With r²SCAN, we obtain for a neutral interstitial Cu atom (Cu_i) in RaCoO6At (space group P312) (calculated in a cell of 27 atoms) (remark: doubtful) a M_tot per cell of 0.926 μ_B and a maximum site-projected spin moment of 0.063 μ_B.
With MACE-MPA-0 (machine-learned potential), we obtain for MnRuBi3P (space group Pm) (remark: not the ground state) a heat of formation of 0.02 eV atom⁻¹.
With LDA, we obtain for a nanosheet of HfS2 (space group R-3m) (number of layers: 3) a direction-averaged hole mass mh (harmonic mean) of 0.232 m_0.
With r²SCAN, we obtain for Ba2CdP2 (space group Cmc2_1) a V/N of 30.8 Å³/atom.